Computed values

crystal & symmetry & theory & result \\
\hline
CsBaRhF6 & F-43m & r²SCAN & electron density-of-states effective mass 4.9 m_e; conduction-band effective DOS at 300 K 2.8e+20 cm^-3; spacing of the two lowest CBs 0.27 eV; hole effective mass 18 m_e; m$_h$* (DOS) 38 m_e; effective density of states at the valence band edge at 300 K 5.9e+21 cm^-3 \\
RbSr$_2$BiO$_5$ & Immm, no. 71 & r²SCAN & electron density-of-states effective mass 0.63 m_e; conduction-band effective DOS at 300 K 1.3e+19 cm^-3; spacing of the two lowest CBs 3.26 eV; hole effective mass 3.4 m_e; m$_h$* (DOS) 8.1 m_e; effective density of states at the valence band edge at 300 K 5.7e+20 cm^-3 \\
Fe$_{10}$O$_{11}$F$_9$ & P1, no. 1 & r2SCAN+U & electron density-of-states effective mass 2.7 m_e; conduction-band effective DOS at 300 K 1.1e+20 cm^-3; energy distance to the next-lowest conduction band with the same spin orientation 1.53 eV; hole effective mass 1.1 m_e; m$_h$* (DOS) 2.4 m_e; effective density of states at the valence band edge at 300 K 9.3e+19 cm^-3 \\
SrNiPuO$_6$ & C2/c, no. 15 & r2SCAN+U & electron density-of-states effective mass 13 m_e; conduction-band effective DOS at 300 K 1.2e+21 cm^-3; energy distance to the next-lowest conduction band with the same spin orientation 0.00 eV; hole effective mass 25 m_e; m$_h$* (DOS) 12 m_e; effective density of states at the valence band edge at 300 K 1.1e+21 cm^-3 \\